Calculated properties

Formula	Symmetry	Functional	Remark	Net moment [μB per atom]
Er2PdH6	I4/mmm	DFT-r2SCAN	4f moments left out	0.0
MgMo2N3	P6_3/mmc	DFT-r2SCAN	-	0.0
HgBe4I10	I-4	DFT-r2SCAN	-	0.0
ε-molybdic oxide	-	rev-vdW-DF2	-	0.0
CuPd2O3	Cccm	r²SCAN+U	-	0.0
MgSn2O3	Pnma	DFT-r2SCAN	-	0.0
Ba2GaNbN4	C2/c	DFT-HSE06	-	0.0
ZrMoGe4	P4/mmm	DFT-PBEsol	-	0.0
AgHg3Ti3NbO12	R-3	DFT-r2SCAN	-	0.0
Cu7Be6	R-3m	DFT-r2SCAN	-	0.0
Ca4SnTe5	R-3m	r²SCAN+rVV10	-	0.0
CuMn3Te4	P-43m	DFT-r2SCAN	-	1.8
Tl2SiTe2Se	P2_1/c	r²SCAN+rVV10	-	0.0
ZrBeSi	Pnma	DFT-r2SCAN	-	0.0
Sc3NbP4	P63/mmc	DFT-PBEsol	-	0.0
PrY4Au5Ga30	P4/m	DFT-r2SCAN	4f moments left out	0.0
SrNiAl2	Cmcm	DFT-r2SCAN	-	0.0
BaMoF8	P422	r²SCAN+rVV10	-	0.0
Hf2Nb5Tc	Pmm2	DFT-r2SCAN	-	0.0
Li5Si3B12	I-4m2	DFT-r2SCAN	-	0.0
copper tantalum telluride (Cu3TaTe4)	Fmm2	DFT-r2SCAN	-	0.0
Zn8Si18O41(BO3)2	P1	DFT-r2SCAN	-	0.0
Fe4Co4BeAl3Si4	P-43m	DFT-r2SCAN	-	0.0
Na2SnS3	C2/m	r²SCAN+rVV10	-	0.0
LaZnAlP2O	P63mc	DFT-HSE06	-	0.0
Nb5BeSi2	I4/mcm	DFT-PBEsol	-	0.0
TaCu3	P4/nmm	DFT-r2SCAN	-	0.0
NiPd4In5	P4/mmm	DFT-r2SCAN	-	0.0
zinc-blende GaSb	F-43m	r²SCAN+rVV10	-	0.0
BaZn2As2	Pnma	HSE06+D3	-	0.0
ErIn2Ga4	Cmmm	DFT-r2SCAN	4f moments left out	0.0
Mg3MoN4	I-42m	DFT-HSE06	-	0.0